- Mg7In2 (P-31m): MACE-MPA-0 (machine-learned potential) (remark: without LO-TO splitting) highest-frequency Γ mode without LO–TO splitting 193 cm^-1
- LaNiRhSn2 (P4/nmm, tetragonal): PBEsol (remark: without LO-TO splitting) highest-frequency Γ mode without LO–TO splitting 241 cm^-1
- Pt3Ag2 (R-3m, rhombohedral): PET-OMat-S (machine-learned potential) (remark: without LO-TO splitting) highest-frequency Γ mode without LO–TO splitting 172 cm^-1
- Ta5Mo (Cmmm, orthorhombic): EAM (force field) (remark: without LO-TO splitting) highest-frequency Γ mode without LO–TO splitting 194 cm^-1
- SrSnTeO6 (P312, trigonal): PBEsol (remark: without LO-TO splitting) highest-frequency Γ mode without LO–TO splitting 660 cm^-1
- PtAgCu2 (R-3m): PET-OMat-S (machine-learned potential) (remark: without LO-TO splitting) highest-frequency Γ mode without LO–TO splitting 230 cm^-1
- Sr2ScBiO6 (R-3, rhombohedral): PBEsol (remark: without LO-TO splitting) highest-frequency Γ mode without LO–TO splitting 695 cm^-1
- Pt3Ni4 (Immm): PBEsol (remark: without LO-TO splitting) highest-frequency Γ mode without LO–TO splitting 249 cm^-1